transition-state theory on HSE06-D3(BJ)//r2SCAN+rVV10 run on OH-terminated α-cristobalite SiO2(101) (4.9 single silanols/nm²), etch step (*NH)(*O)2SiF + H2O(g) → (*O)2SiF(OH)···*NH2 (H2O adding across the Si-N back bond; NH in place of one of the site's O neighbours), lateral cell area of 1.63 nm² (remark: r2SCAN+rVV10 missed its lab check on barriers) finished: log10(rate/s⁻¹) per free site, from the gas at 1 Torr and 25 °C = -13.6, log10(rate/s⁻¹) per free site, from the gas at 1 Torr and 250 °C = -7.0, log10(rate/s⁻¹) per free site, from the gas at 1 Torr and 600 °C = -3.4, log10 of the unimolecular rate constant in s⁻¹ at 25 °C, adsorbed state to transition state = -13.0, log10 of the unimolecular rate constant in s⁻¹ at 250 °C, adsorbed state to transition state = -2.3, log10 of the unimolecular rate constant in s⁻¹ at 600 °C, adsorbed state to transition state = 3.3